{"compound": "InGaO3", "space_group": "R32", "method": "r²SCAN", "formation energy from the elements [eV atom⁻¹]": -1.9}
{"compound": "Ni3Pd3Sn2", "space_group": "Pmm2", "method": "PET-OMat-S (machine-learned potential)", "formation energy from the elements [eV atom⁻¹]": -0.3}
{"compound": "ScGe2TaO6", "space_group": "Fm-3m", "method": "SevenNet-l3i5 (machine-learned potential)", "formation energy from the elements [eV atom⁻¹]": -1.9}
{"compound": "Cd6MgO7", "space_group": "C2/m", "method": "GGA-PBE", "remark": "doubtful: it includes the strain energy of another functional's geometry", "formation energy from the elements [eV atom⁻¹]": -1.2}
{"compound": "Pb2InAuLi4", "space_group": "R-3m", "method": "GGA-PBE", "formation energy from the elements [eV atom⁻¹]": -0.3}
{"compound": "GaInTe2", "space_group": "P-6m2", "method": "PBEsol+D3(BJ)", "formation energy from the elements [eV atom⁻¹]": -0.2}
{"compound": "La3GeI5", "space_group": "P-1", "method": "GGA-PBEsol", "formation energy from the elements [eV atom⁻¹]": -1.5}
{"compound": "Al3ScO6", "space_group": "R3", "method": "r²SCAN", "formation energy from the elements [eV atom⁻¹]": -3.4}
{"compound": "In8As5Sb3", "space_group": "Pmm2", "system": "Pmm2 atomic arrangement with 38% mixed pairs", "method": "GGA-PBE", "formation energy from the elements [eV atom⁻¹]": -0.2}
{"compound": "Ga2Zn3Cu12Eu2", "space_group": "R-3m", "method": "PBE+U", "formation energy from the elements [eV atom⁻¹]": -0.1}
{"compound": "Zn2MgO3", "space_group": "Cm", "method": "PW91", "remark": "doubtful: it includes the strain energy of another functional's geometry", "formation energy from the elements [eV atom⁻¹]": -1.9}
{"compound": "W4PI", "space_group": "P4mm", "method": "GGA-PBE", "remark": "doubtful: it includes the strain energy of another functional's geometry", "formation energy from the elements [eV atom⁻¹]": 0.3}
{"compound": "GaAlAsSb", "space_group": "Pmm2", "method": "WC", "remark": "doubtful: it includes the strain energy of another functional's geometry", "formation energy from the elements [eV atom⁻¹]": -0.2}
{"compound": "Os4LaCe", "space_group": "F-43m", "method": "r2SCAN+rVV10", "remark": "doubtful: it includes the strain energy of another functional's geometry", "formation energy from the elements [eV atom⁻¹]": -0.2}
{"compound": "AlGaInP3", "space_group": "P3m1", "method": "GGA-PBE", "remark": "doubtful: it includes the strain energy of another functional's geometry", "formation energy from the elements [eV atom⁻¹]": -0.4}
{"compound": "HgCaAs", "space_group": "P6_3/mmc", "method": "GGA-PBE", "formation energy from the elements [eV atom⁻¹]": -0.7}
{"compound": "Mn7FeNi8", "space_group": "Fmmm", "method": "revPBE", "remark": "doubtful: it includes the strain energy of another functional's geometry", "formation energy from the elements [eV atom⁻¹]": -0.1}
{"compound": "MnCuF4", "space_group": "Cmmm", "method": "PBE+U", "formation energy from the elements [eV atom⁻¹]": -2.4}
{"compound": "MoB2", "space_group": "P6_3/mmc", "expt.": "MoB2 (hexagonal, P6/mmm): formation enthalpy = -96.3 kJ/mol (298 K)", "method": "PET-OMAD-S (machine-learned potential)", "formation energy from the elements [eV atom⁻¹]": -0.5}
{"compound": "MgCdSSe", "space_group": "R3m", "method": "r²SCAN", "remark": "doubtful: it includes the strain energy of another functional's geometry", "formation energy from the elements [eV atom⁻¹]": -1.2}
{"compound": "Ga3O4", "space_group": "Fd-3m", "method": "r2SCAN+rVV10", "formation energy from the elements [eV atom⁻¹]": -1.8}
{"compound": "ZnW6SiS6", "space_group": "P-6", "method": "GGA-PBE", "formation energy from the elements [eV atom⁻¹]": -0.1}
{"compound": "InGa2BP4", "space_group": "P3m1", "system": "P3m1 order with 10% unlike pairs", "method": "rSCAN", "remark": "doubtful: it includes the strain energy of another functional's geometry", "formation energy from the elements [eV atom⁻¹]": -0.2}
{"compound": "HfScTi2Si4", "space_group": "Pm", "method": "GGA-PBEsol", "formation energy from the elements [eV atom⁻¹]": -0.9}
{"compound": "Fe2O3", "space_group": "R-3c", "expt.": "Fe2O3 (α, R-3c): formation enthalpy = -1.708 eV/atom (298 K)", "method": "LDA", "formation energy from the elements [eV atom⁻¹]": -1.6}
{"compound": "TaMoCo3Ni3", "space_group": "Pm", "method": "GGA-PBEsol", "remark": "doubtful: it includes the strain energy of another functional's geometry", "formation energy from the elements [eV atom⁻¹]": -0.2}
{"compound": "MoW3Se8", "space_group": "Pmm2", "method": "rev-vdW-DF2", "formation energy from the elements [eV atom⁻¹]": -0.6}
{"compound": "PbTiNi4O8", "space_group": "F-43m", "method": "GGA-PBEsol", "remark": "not the ground state", "formation energy from the elements [eV atom⁻¹]": -1.2}
{"compound": "NbSc2BaO6", "space_group": "R32", "method": "GGA-PBE", "formation energy from the elements [eV atom⁻¹]": -2.8}
{"compound": "InLi", "space_group": "R-3m", "method": "LAK", "remark": "doubtful: it includes the strain energy of another functional's geometry", "formation energy from the elements [eV atom⁻¹]": -0.2}
{"compound": "PdPtGeSi", "space_group": "Pmc2_1", "method": "GGA-PBEsol", "formation energy from the elements [eV atom⁻¹]": -0.6}
{"compound": "AgNb", "space_group": "Cmmm", "method": "optB88-vdW", "formation energy from the elements [eV atom⁻¹]": 0.3}